DFT (r2SCAN) gives monoclinic LiYO2 (space group P21/c) (at 300 K) a median free path (heat carriers) of 34 nm, a median speed (heat carriers) of 3.3 km/s and a median lifetime (heat carriers) of 10 ps.

r²SCAN+rVV10 gives MnAsSe4 (space group C2/m) (at 300 K) a median free path (heat carriers) of 41 nm, a median speed (heat carriers) of 2.3 km/s and a median lifetime (heat carriers) of 15 ps.

DFT (r2SCAN) predicts that AgAu2O4 (space group I41/a) (at 600 K) has a median free path (heat carriers) of 33 nm, a median speed (heat carriers) of 2.1 km/s and a median lifetime (heat carriers) of 16 ps.

DFT (r2SCAN) gives alpha-neodymium sesquisulfide (at 300 K) a median free path (heat carriers) of 25 nm, a median speed (heat carriers) of 2.4 km/s and a median lifetime (heat carriers) of 9.0 ps.

DFT (r2SCAN) gives half-Heusler YAuSn (at 300 K) a median free path (heat carriers) of 78 nm, a median speed (heat carriers) of 2.1 km/s and a median lifetime (heat carriers) of 31 ps.

r²SCAN+U predicts that α-SrCr2O4 (at 300 K) has a median free path (heat carriers) of 29 nm, a median speed (heat carriers) of 3.7 km/s and a median lifetime (heat carriers) of 8.3 ps.

r²SCAN+rVV10 predicts that gallium sesquisulfide (Ga2S3) (space group Cmc21) (at 300 K) has a median free path (heat carriers) of 38 nm, a median speed (heat carriers) of 2.6 km/s and a median lifetime (heat carriers) of 12 ps.

DFT (r2SCAN) predicts that Cu3VSe2S2 (space group Cmm2) (at 600 K) has a median free path (heat carriers) of 50 nm, a median speed (heat carriers) of 2.1 km/s and a median lifetime (heat carriers) of 20 ps.

r²SCAN+rVV10 predicts that IrSbSe4 (space group C2/m) (at 600 K) has a median free path (heat carriers) of 32 nm, a median speed (heat carriers) of 2.4 km/s and a median lifetime (heat carriers) of 12 ps.

r²SCAN+rVV10 gives BaMg2Bi2 (space group P-3m1) (at 600 K) a median free path (heat carriers) of 19 nm, a median speed (heat carriers) of 1.5 km/s and a median lifetime (heat carriers) of 14 ps.

DFT (r2SCAN) predicts that Ag2Sc2GeO6 (space group C2/m) (at 300 K) has a median free path (heat carriers) of 39 nm, a median speed (heat carriers) of 3.8 km/s and a median lifetime (heat carriers) of 12 ps.

DFT (r2SCAN) gives Ce2AuP2O (space group P-1) (at 300 K) a median free path (heat carriers) of 49 nm, a median speed (heat carriers) of 2.0 km/s and a median lifetime (heat carriers) of 20 ps.